{"formula": "AlSbO4", "sg": "Cmmm, #65", "case": "temperature: 300", "xc": "HSE06", "κ_L along c at 300 K (HSE06, phonon BTE) [W m-1 K-1]": 58.40}
{"formula": "Cr2Ti2O7", "sg": "P-1, #2", "xc": "r2SCAN+U", "formation enthalpy [eV atom⁻¹]": -2.86}